At the PET-MAD-S 1.6 (machine-learned potential) level, Zr6Ag3Al2In in Cmmm shows a formation enthalpy of -0.23 eV atom⁻¹.

At the DFT (PBEsol) level, orthorhombic Cs2HfSe3 in Cmcm shows a formation enthalpy of -1.38 eV atom⁻¹.

At the MACE-MPA-0 (machine-learned potential) level, Ir2PdGa3 in P4/mmm shows a formation enthalpy of -0.45 eV atom⁻¹.

According to DFT (r2SCAN), W2SO5 in P4mm has a formation enthalpy of -1.93 eV atom⁻¹.

At the DFT (PBEsol) level, monoclinic Li2ZnSc2Se4S in Cm shows a formation enthalpy of -1.26 eV atom⁻¹.

At the DFT (PBEsol) level, rhombohedral Pt3Cu2 in R-3m shows a formation enthalpy of -0.12 eV atom⁻¹.

According to DFT (PBEsol), La2Zr3Zn2 in R3m has a formation enthalpy of -0.08 eV atom⁻¹.

At the MS-PBEl level, tetragonal NbRh3Cd2 in P4/mmm shows a formation enthalpy of -0.26 eV atom⁻¹.